Calculated properties

At the HSE06 hybrid DFT level, the (100) surface of Ti2Ta5 (I4/mmm) (8.2 Å film) (remark: doubtful: it includes the strain energy of another functional's geometry) shows a surface energy of 2.3 J/m².

According to PET-OMat-S (machine-learned potential), W<sub>Mo</sub> in rocksaline MgMoN<sub>2</sub> (1 of 8 replaced) has a substitution energy of 0.0 eV.